First-principles data

crystal & symmetry & system & theory & remark & result \\
\hline
Sr-Rh-Ga-Sn compound Sr2Rh4Ga3Sn & P-4m2 & neutral tin antisite on the rhodium site (site 1 of 3), 30-atom cell & DFT (PBEsol) & - & density of electronic states g(E) within roughly 0.4 eV on either side of the Fermi level 0.507 states/eV per atom \\
ZnNiGaO4 & Imma & Hg substituting for Zn, 1 in 4 & AM05 & - & density of electronic states g(E) within roughly 0.4 eV on either side of the Fermi level 0.283 states/eV per atom; electron spin polarization in an energy window around E_F 64.33 %; net spin magnetization integrated over the cell 3.959 μB; highest spin moment of any atom 0.918 μB \\
Ti-Ir-Sn compound Ti3Ir2Sn3 & P-62m & substitutional zirconium on the titanium site, 1 in 9 & SCAN+rVV10 & - & density of electronic states g(E) within roughly 0.4 eV on either side of the Fermi level 0.666 states/eV per atom \\
Pt-Cu compound PtCu3 & Pm-3m & substitutional arsenic on the copper site, 1 in 24 & r2SCAN+SOC & - & density of electronic states g(E) within roughly 0.4 eV on either side of the Fermi level 0.336 states/eV per atom \\
Y8CoAgAu & Cm & - & vdW-DF2 & - & density of electronic states g(E) within roughly 0.4 eV on either side of the Fermi level 1.012 states/eV per atom \\
barium magnesium yttrium selenide (Ba3MgY3Se8) & R-3m & neutral selenium self-interstitial, 30-atom cell & HISS & - & density of electronic states g(E) within roughly 0.4 eV on either side of the Fermi level 0.221 states/eV per atom \\
Y8SbTe4Se3 & R-3m & - & HSE06 hybrid DFT & - & density of electronic states g(E) within roughly 0.4 eV on either side of the Fermi level 0.366 states/eV per atom \\
Hf3Ta2S6Se4 & Cm & - & r2SCAN+D3(BJ) & - & density of electronic states g(E) within roughly 0.4 eV on either side of the Fermi level 0.312 states/eV per atom \\
D019 Ti3In & - & substitutional molybdenum on the titanium site, 1 in 18 & r2SCAN meta-GGA & - & density of electronic states g(E) within roughly 0.4 eV on either side of the Fermi level 1.108 states/eV per atom \\
La6Ni6Au6Sn11Sb & Cmm2 & - & optB88-vdW & - & density of electronic states g(E) within roughly 0.4 eV on either side of the Fermi level 0.435 states/eV per atom \\
IrRh5Al6 & C2/m & - & HSE06 hybrid DFT & - & density of electronic states g(E) within roughly 0.4 eV on either side of the Fermi level 0.214 states/eV per atom \\
Ca-Cu-Ga-Sn compound Ca3CuGa3Sn2 & P-62m & - & rMS-RPBEl & - & density of electronic states g(E) within roughly 0.4 eV on either side of the Fermi level 0.330 states/eV per atom \\
ruthenium silicide (Ru5Si3) & P63/mcm & neutral ruthenium antisite on the silicon site, 32-atom cell & DFT (PBEsol) & - & density of electronic states g(E) within roughly 0.4 eV on either side of the Fermi level 0.762 states/eV per atom \\
titanium gallium silicide (Ti5GaSi2) & I4/mcm & neutral vacant titanium site (11-fold site), 32-atom cell & r2SCAN meta-GGA & - & density of electronic states g(E) within roughly 0.4 eV on either side of the Fermi level 1.032 states/eV per atom \\
TaMoSe3Te & Pmm2 & neutral vacant tellurium site, 24-atom cell & optB88-vdW & doubtful: the cells may differ in a second way, such as a distortion that only some of them made, so their differences needn't come from the stated change & density of electronic states g(E) within roughly 0.4 eV on either side of the Fermi level 0.515 states/eV per atom \\
Si3GeSn2 & P3m1 & - & r2SCAN+SOC & - & density of electronic states g(E) within roughly 0.4 eV on either side of the Fermi level 0.161 states/eV per atom \\